Computed values

| compound | symmetry | case | theory | computed band gap [eV] |
|---|---|---|---|---|
| cubic LaYAgZn intermetallic | F-43m, no. 216 | (110) slab, film thickness 10.3 Å | GGA-PBEsol | 0.00 |